First-principles data

According to rev-vdW-DF2, the band of the antisymmetric deformation of CH3 bonded to N (the lower in wavenumber of 2 such; 2 modes per cell) at the reacting site after the step SiMe3* → SiMe2* + Me* (earlier: SiMe3(NMe2) dissociates at its bond to NMe2) on bare Ru(0001) surface (1.0 nm² cell) (remark: not checked against measurements; the product may have lower forms) has a per-cell infrared absorption intensity for light polarized normal to the surface of 0.3 km/mol.
According to r2SCAN+rVV10, the band of the Sn-B stretch of BH2 bonded to Si and Sn (one mode per cell) at the reacting site after the step BH3(g) → BH2* + H* (at the two atoms of one dimer (bare Si and bare Sn)) on adsorbate-free Si(001)-(2x1) (2.4 nm² cell) (remark: not checked against measurements; the product may have lower forms) has a per-cell infrared absorption intensity for light polarized normal to the surface of 0.3 km/mol.
According to r2SCAN+rVV10, the band of the bend of GeH bonded to three Ge (6 modes per cell) at the reacting site before the step O-H* + HfCl4 → O-HfCl3* + HCl on Ge(100)-(2×1), with one OH and one H on each dimer, and every OH on the same side of the row (1.3 nm² cell) (remark: not checked against measurements) has a per-cell infrared absorption intensity for light polarized normal to the surface of 2.4 km/mol.
According to r2SCAN+rVV10, the band of the O-H stretch of weakly hydrogen-bonded OH bonded to two Hf (one mode per cell) at the reacting site before the step O-H* + (O)2HfCl2* → (O)3HfCl* + HCl (earlier: HfCl4 binds at O-H and loses Cl as HCl, then the grafted group loses Cl as HCl to another O-H; one surface proton had also moved) on hydroxylated m-HfO$_2$(001) surface at a bridging OH coverage of 7.6 nm⁻² (1.1 nm² cell) (remark: not checked against measurements) has a per-cell infrared absorption intensity for light polarized normal to the surface of 35 km/mol.
At the rev-vdW-DF2 level, the band of the skeletal bend at C bonded to three C and Ru (mixed with the rock of CH3 bonded to C; the highest in wavenumber of 3 such; one mode per cell) at the reacting site after the step Ru(dmbd)(CO)3 → Ru(dmbd)(CO)2* + CO* (dmbd = 2,3-dimethylbutadiene) on bare Mo(110) surface (1.1 nm² cell) (remark: not checked against measurements; the product may have lower forms) shows a per-cell infrared absorption intensity for light polarized normal to the surface of 0.0 km/mol.
At the DFT-PBEsol level, the band of the symmetric Mo-O stretch of O bonded to Ga and Mo (mixed with the Ga-O stretch of O bonded to Ga and Mo; one mode per cell) at the reacting site after the step O-H* + O-MoO2Cl* → (O)2MoO2* + HCl (earlier: MoO2Cl2 binds at O-H and loses Cl as HCl) on a-InGaZnO$_4$ surface at a coverage of 6.9 OH/nm² (1.2 nm² cell) (remark: not checked against measurements; one small patch, and a learned potential made the glass; the product may have lower forms) shows a per-cell infrared absorption intensity for light polarized normal to the surface of 24 km/mol.
According to r2SCAN+rVV10, the band of the skeletal bend at Mo bonded to Cl and three O (mixed with the skeletal bend at In bonded to six O; In-O stretch of O bonded to In and Mo; 2 modes per cell) at the reacting site after the step O-H* + MoO2Cl2 → O-MoO2Cl* + HCl on hydroxylated bixbyite In$_2$O$_3$(111) surface with 3.4 bridging OH/nm² (1.8 nm² cell) (remark: not checked against measurements; the product may have lower forms) has a per-cell infrared absorption intensity for light polarized normal to the surface of 0.2 km/mol.
At the DFT-PBEsol level, the band of the skeletal bend at C bonded to As and three C (mixed with the rock of CH3 bonded to C; the lower in wavenumber of 2 such; 2 modes per cell) at the reacting site after the step AsH2C(CH3)3(g) → AsHC(CH3)3* + H* (at two bonded surface atoms (bare Al and bare As)) on clean AlAs (110) (1.4 nm² cell) (remark: not checked against measurements; the product may have lower forms) shows a per-cell infrared absorption intensity for light polarized normal to the surface of 0.2 km/mol.
According to rev-vdW-DF2, the band of the rock of CH3 bonded to C (mixed with the twist of CH2 bonded to C and Mo; the higher in wavenumber of 2 such; one mode per cell) at the reacting site after the step O-MoCl4* + AlEt3 → O-MoEtCl3* + AlEt2Cl (earlier: MoCl5 binds at O-H and loses Cl as HCl) on α-cristobalite SiO2(101) with 4.9 single silanols per nm² (1.6 nm² cell) (remark: not checked against measurements; the product may have lower forms) has a per-cell infrared absorption intensity for light polarized normal to the surface of 0.0 km/mol.
At the r2SCAN+rVV10 level, the band of the rock of CH3 bonded to N (the 2nd highest in wavenumber of 3 such; one mode per cell) at the reacting site before the step NMe2* + H* → HNMe2 (earlier: HNMe2 dissociates at a bond to H) on bare Ir(111) surface (1.0 nm² cell) (remark: not checked against measurements) shows a per-cell infrared absorption intensity for light polarized normal to the surface of 0.0 km/mol.
According to DFT-PBEsol, the band of the symmetric Si-Cl stretch of Cl bonded to Si (mixed with the motion of the slab's own bonds; one mode per cell) at the reacting site after the step O-H* + SiCl4 → O-SiCl3* + HCl on surface-hydroxylated α-Al$_2$O$_3$(0001) with bridge-bonded OH at an areal density of 15.3 nm⁻² (1.4 nm² cell) (remark: not checked against measurements; the product may have lower forms; less sure, as it couples to atoms that were held) has a per-cell infrared absorption intensity for light polarized normal to the surface of 29 km/mol.
According to r2SCAN+rVV10, the band of the C-H stretch of CH3 bonded to two Rh (the lower in wavenumber of 2 such; one mode per cell) at the reacting site after the step AlMe3 → AlMe2* + Me* on bare Rh(111) (1.0 nm² cell) (remark: not checked against measurements; the product may have lower forms) has a per-cell infrared absorption intensity for light polarized normal to the surface of 1.0 km/mol.
According to rev-vdW-DF2, the band of the scissor of NH2 bonded to Si (2 modes per cell) at the reacting site after the step N-H* + SiPh(OMe)3 → N-SiPh(OMe)2* + MeOH on (0001) surface of β-Si$_3$N$_4$ bearing 6.0 NH$_2$ and 6.0 NH per square nanometer (1.5 nm² cell) (remark: not checked against measurements; the product may have lower forms) has a per-cell infrared absorption intensity for light polarized normal to the surface of 25 km/mol.
At the DFT-PBEsol level, the band of the skeletal bend at Mo bonded to Cl and three O (mixed with the skeletal bend at Y bonded to six O; Y-O stretch of O bonded to Mo and Y; 2 modes per cell) at the reacting site after the step O-H* + MoO2Cl2 → O-MoO2Cl* + HCl on hydroxylated bixbyite Y$_2$O$_3$(111) surface with 3.1 bridging OH/nm² (1.9 nm² cell) (remark: not checked against measurements; the product may have lower forms) shows a per-cell infrared absorption intensity for light polarized normal to the surface of 1.1 km/mol.
According to DFT-PBEsol, the band of the symmetric Si-C stretch of CH3 bonded to Si (one mode per cell) at the reacting site after the step S-H* + SiMe3(NMe2) → S-SiMe3* + HNMe2 on zincblende ZnS(110) surface with one H$_2$S adsorbed per surface Zn atom and 1/3 of the molecules dissociated to SH + H (1.2 nm² cell) (remark: not checked against measurements; the product may have lower forms; rough, from few k-points) has a total in-plane IR intensity per cell (both components added) of 2.1 km/mol.
At the r2SCAN+rVV10 level, the band of the antisymmetric deformation of CH3 bonded to Si (6 modes per cell) at the reacting site after the step Si-H* + SiMe3(NMe2) → Si-SiMe3* + HNMe2 on H-passivated Si$_{0.5}$Ge$_{0.5}$(100)-2×1 surface with one H atom per dimer atom (1.2 nm² cell) (remark: not checked against measurements; one random arrangement of the alloy; the product may have lower forms) shows a per-cell infrared absorption intensity for light polarized normal to the surface of 7.5 km/mol.
At the rev-vdW-DF2 level, the band of the wag of NH2 bonded to Al (mixed with the torsion of NH3 bonded to Al; torsion of NH2 bonded to Al; the 4th highest in wavenumber of 4 such; 2 modes per cell) on AlN(0001), with NH2 on three in four of the top Al atoms and NH3 on the rest (1.0 nm² cell) (remark: not checked against measurements; the slab has an unscreened polarization field) shows a per-cell infrared absorption intensity for light polarized normal to the surface of 0.0 km/mol.
According to DFT-PBEsol, the band of the umbrella of SiH3 bonded to Si (one mode per cell) at the reacting site after the step SiH4(g) → SiH3* + H* (at the two atoms of one dimer (bare Si and bare Si)) on clean Si$_{0.25}$Ge$_{0.75}$(001)-2×1 (2.5 nm² cell) (remark: not checked against measurements; the product may have lower forms) has a per-cell infrared absorption intensity for light polarized normal to the surface of 100 km/mol.